Computed values

At the HSE06 on r2SCAN geometries level, a Zn atom (bonded to 4 O; 3.44 Å from the defect) at an O vacancy holding one H (charge -1; as H on metal; the missing O was bonded to 1 In, 1 Ga and 2 Zn; nearest metals In at 2.0 Å, Zn at 2.0 Å, Zn at 2.1 Å, Ga at 2.2 Å and Zn at 3.4 Å) in a-InGaZnO (In:Ga:Zn = 1:1:2) (remark: such values missed their lab check; a learned potential made the glass; metals trap two of the electrons, and in HSE06 such forms are almost never as stable as charge +1) shows a C_Q (e²qQ/h) of ⁶⁷Zn of -22.1 MHz.
At the r²SCAN level, a Zn atom (bonded to 4 O at 1.89 to 2.03 Å) in Ga-Zn-O in the amorphous phase (Ga:Zn at. ratio 1:1) (defect-free, quenched sample 3) (remark: such values missed their lab check; a learned potential made the glass; the sign means little, as η is near 1) shows a C_Q (e²qQ/h) of ⁶⁷Zn of -17.8 MHz and a quadrupolar asymmetry of 0.98.